Computed values

We ran PBEsol on RuOsAl4 in Cmmm and found that its volume is 13.7 Å³/atom. We ran PBEsol on YGaN2 in P-4m2 (at 2.5 GPa) (remark: without LO-TO splitting) and found that its top optical phonon is 613 cm-1. We ran LDA on YRu2Si2 in I4/mmm and found that its density of states within about 0.2 eV of the Fermi level is 0.504 states/eV per atom. When cubic gallium(III) antimonide (at 8 GPa) is calculated with r²SCAN+D4, the volume is 25.5 Å³/atom. We ran PBEsol on zinc-blende AlP in F-43m (+0.75% shear strain between [001] and [110]) (remark: without LO-TO splitting) and found that its top optical phonon is 436 cm-1. In the lab, unstrained AlP (zincblende, F-43m) shows a zone-centre TO phonon of 54.62 meV (300 K). When TiSiC2 in P-4m2 (constrained to the GeSiC2 lattice) is calculated with LDA, the lowest optical phonon at the zone centre (negative if imaginary) is 259.6 cm⁻¹. We ran SCAN on LaPd2Ge2 in I4/mmm and found that its density of states within about 0.2 eV of the Fermi level is 0.510 states/eV per atom. We ran PBEsol on antifluorite Rb2Se in Fm-3m and found that its Poisson's ratio (Hill average) is 0.302, its longitudinal speed of sound in a polycrystal is 2.744 km/s, its transverse speed of sound in a polycrystal is 1.460 km/s and its elastic Debye temperature is 139.8 K.